DFT results

According to DFT (r2SCAN), hexagonal titanium gallium carbide Ti₄Ga₃C₆ (P6₃/mmc) has a density ρ of 5.53 g/cc, a signed distance to the hull of all other phases (positive above) of 255 meV atom⁻¹, a cohesion energy of 5.96 eV per atom and a total density of states (TDOS) at EF of 0.11 per eV per atom.